formula; symmetry; case; method; atomic volume [Å³/atom]
tetragonal AlInNi2Pt2Ti2; P-4m2; +1% uniaxial deformation along [001]; GGA-PBEsol; 14.5
monoclinic CdSrBa2S4; P2/m; -; r²SCAN; 28.2
tetragonal CuNiZrSi2; I-4m2; -1.2% uniaxial deformation along [100]; SevenNet-l3i5 (machine-learned potential); 14.1
monoclinic Ag3CuNi; Cm; under 8 GPa pressure; GGA-PBEsol; 13.6